Calculated properties

Crystal; Symmetry; Case; Method; Remark; Result
magnesium lanthanum iridium germanide MgLaIrGe2; I-4m2; uniaxially strained by +2.4% along [001]; GGA-PBEsol; -; "N(E) within ~0.2 eV of EF 0.469 states/eV per atom; strain-induced change in total energy 4.561 meV/atom; axial stress under uniaxial loading (tensile positive) 3.231 GPa"
C4H5PO4S; P-1; -; rVV10; -; "shear modulus (VRH average) 5.18 GPa; Young's modulus (Voigt–Reuss–Hill average) 13.52 GPa; Poisson's ratio (Voigt–Reuss–Hill average) 0.304"
vanadium molybdenum tantalum selenide VMo2TaSe8; P3m1; uniaxially strained by +0.75% along [11-20]; r2SCAN+rVV10; -; "lattice parameter a 3.358 Å; c-axis lattice parameter 25.97 Å; crystallographic density Dx 6.878 g cm⁻³; mean nearest-neighbor separation 2.538 Å; min. Mo–1NN distance 2.538 Å; maximum distance from Mo to its first-shell neighbors 2.546 Å"
Ta2Rh2In intermetallic; I4/mmm; -; HSE; -; N(E) within ~0.2 eV of EF 0.401 states/eV per atom
SrNa2SiTe4; I222; -; WC; -; theoretical minimum direct band gap 1.021 eV
In3AlGaPAs4; C2; (100) in-plane biaxial strain of -3%; PBE0-1/3; doubtful: the cell may not be fully relaxed; theoretical band gap 2.28 eV
Mg2IrRhZn4; Amm2; -; HSE; -; N(E) within ~0.2 eV of EF 0.279 states/eV per atom
Cd2BiPO6; Cmc2_1; -; AK13; -; electron effective mass m* 1.19 m_e
LiZr2Mo intermetallic; P4/mmm; -; revTPSS; doubtful: it relaxed to a cell whose proportions differ from the given one's by over 8%; cell volume per atom 19.0 Å³/atom
MgK2SiTeSe3; Cm; -; HSE; -; "threshold energy for strong absorption (10 per micrometer) 3.918 eV; R at 589 nm 17.59 %; 589 nm refractive index 2.445; optical extinction coefficient at a wavelength of 589 nm 0.000; 193 nm refractive index 2.431; optical extinction coefficient at a wavelength of 193 nm 1.833"
Ca4GeTeSe4; I4/m; -; N12; -; formation energy from the elements -1.41 eV/atom
cesium cobalt chloride CsCoCl3; P6_3/mmc; -; HSE03; -; magnetic moment 0.60 μB/atom
Pb4GeSe4Te; R3m; -; PET-OMAD-S (machine-learned potential); -; "shear modulus (VRH average) 22.09 GPa; Young's modulus (Voigt–Reuss–Hill average) 57.15 GPa; Poisson's ratio (Voigt–Reuss–Hill average) 0.293; longitudinal wave velocity of the polycrystalline aggregate 3.072 km s⁻¹; isotropic aggregate VS 1.662 km s⁻¹; Debye characteristic temperature from elastic data 182.0 K"
Cs2BaSrTe2F2; P4mm; -; r²SCAN; -; theoretical band gap 1.44 eV
ZnSnBi2 intermetallic; Fm-3m; -; PBEsol+D3; -; "N(E) within ~0.2 eV of EF 0.618 states/eV per atom; ⟨vF⟩ 8.386 10⁵ m/s"
titanium vanadium molybdenum oxide TiV2MoO6; R3; -; GGA-PBEsol; -; cell volume per atom 9.9 Å³/atom